First-principles data

trigonal SrCuIO₆ (112̄0) surface [P312] / learned potential, on a structure that it relaxed and DFT didn't / MLIP adsorption energy E_ads of H at the MLIP-relaxed geometry: -2.78 eV
hexagonal Pa₂NiAsP (112̄0) surface [P6₃/mmc] / PET-MAD, on a structure that it relaxed and DFT didn't / MLIP adsorption energy E_ads of H at the MLIP-relaxed geometry: -1.09 eV / MLIP adsorption energy E_ads of O at the MLIP-relaxed geometry: -3.67 eV / E_ads(CO) from MLIP relaxation: -3.09 eV